{"compound": "orthorhombic Sr4SbNTe", "space_group": "Cmcm, orthorhombic", "method": "r²SCAN + SOC", "remark": "The undoped crystal's own electrons and holes change the coefficient by 10 μV/K or more up to 10¹⁹ per cm³ at 900 K, and the second set's often at heavier doping and lower temperature too. Those values hang on the gap, and on giving electrons and holes the same relaxation time. r2SCAN usually makes a gap too narrow. HSE06 gives these bands a gap of 1.09 eV", "Seebeck coefficient at zero doping and T = 300 K [uV/K]": -313}
{"compound": "MgTa2N4", "space_group": "Cmcm", "method": "HSE06 + SOC", "intrinsic Seebeck coefficient along the a axis at 600 K [uV/K]": -258}
{"compound": "tetragonal Bi2Sr5OS", "space_group": "P4/mmm, tetragonal", "method": "HSE06 + SOC", "intrinsic Seebeck coefficient along the a axis at 600 K [uV/K]": 285, "intrinsic Seebeck coefficient along the a axis at 900 K [uV/K]": 190, "undoped c-axis Seebeck coefficient at 600 K [uV/K]": -801, "undoped c-axis Seebeck coefficient at 900 K [uV/K]": -624}
{"compound": "Ba3AsN", "space_group": "C2/m", "method": "HSE06 + SOC", "thermopower S (undoped, best-conducting direction, 900 K) [uV/K]": 241, "Seebeck coefficient S of the undoped material at 900 K along the axis of second-highest conductivity [uV/K]": -303, "thermopower S at 900 K (undoped, direction of third-highest electrical conductivity) [uV/K]": -116}
{"compound": "monoclinic Sn3SrSe4", "space_group": "Pm, monoclinic", "method": "r²SCAN + SOC", "remark": "The undoped crystal's own electrons and holes change the coefficient by 10 μV/K or more up to 10¹⁸ per cm³ at 900 K, and the second set's often at heavier doping and lower temperature too. Those values hang on the gap, and on giving electrons and holes the same relaxation time. r2SCAN usually makes a gap too narrow. HSE06 gives these bands a gap of 0.83 eV", "thermopower S (undoped, best-conducting direction, 300 K) [uV/K]": 137, "Seebeck coefficient S of the undoped material at 300 K along the axis of second-highest conductivity [uV/K]": 203, "Seebeck coefficient S of the undoped material at 900 K along the axis of second-highest conductivity [uV/K]": -18}
{"compound": "TlC3H2Se", "space_group": "P-1", "method": "HSE06 + SOC", "thermopower S at 900 K (undoped, direction of third-highest electrical conductivity) [uV/K]": -35}
{"compound": "tetragonal chalcocite (cuprous sulfide)", "method": "HSE06 + SOC", "intrinsic Seebeck coefficient along the a axis at 900 K [uV/K]": -740, "undoped c-axis Seebeck coefficient at 900 K [uV/K]": -792}
{"compound": "Bi2Ge2Se5", "space_group": "P-3m1", "method": "r²SCAN + SOC", "remark": "The undoped crystal's own electrons and holes change the coefficient by 10 μV/K or more up to 10¹⁹ per cm³ at 600 K and up to 10²⁰ at 900 K, and the second set's often at heavier doping and lower temperature too. Those values hang on the gap, and on giving electrons and holes the same relaxation time. r2SCAN usually makes a gap too narrow. HSE06 gives these bands a gap of 0.39 eV", "intrinsic Seebeck coefficient along the a axis at 900 K [uV/K]": 17}
{"compound": "trigonal bismuth(III) telluride", "space_group": "P-3m1, trigonal", "method": "r²SCAN + SOC", "remark": "The undoped crystal's own electrons and holes change the coefficient by 10 μV/K or more up to 10¹⁹ per cm³ at 300 K, up to 10²⁰ at 600 K and up to 10²⁰ at 900 K, and the second set's often at heavier doping and lower temperature too. Those values, of which some even have their sign reversed, hang on the gap, and on giving electrons and holes the same relaxation time. r2SCAN usually makes a gap too narrow. HSE06 gives these bands a gap of 0.11 eV", "Seebeck coefficient at zero doping and T = 900 K [uV/K]": -24}
{"compound": "hexagonal BaLiAs", "space_group": "P-6m2, hexagonal", "method": "HSE06 + SOC", "Seebeck coefficient at zero doping and T = 600 K [uV/K]": -208}
{"compound": "orthorhombic PtAgAsS2", "space_group": "Cmc21, orthorhombic", "method": "r²SCAN + SOC", "remark": "The undoped crystal's own electrons and holes change the coefficient by 10 μV/K or more up to 10¹⁸ per cm³ at 300 K, up to 10¹⁹ at 600 K and up to 10²⁰ at 900 K, and the second set's often at heavier doping and lower temperature too. Those values, of which some even have their sign reversed, hang on the gap, and on giving electrons and holes the same relaxation time. r2SCAN usually makes a gap too narrow. HSE06 gives these bands a gap of 0.69 eV", "intrinsic Seebeck coefficient along the a axis at 300 K [uV/K]": 17, "intrinsic Seebeck coefficient along the a axis at 600 K [uV/K]": -10}
{"compound": "trigonal Bi2CaBa3O9", "space_group": "P-3m1, trigonal", "method": "HSE06 + SOC", "Seebeck coefficient at zero doping and T = 900 K [uV/K]": -614}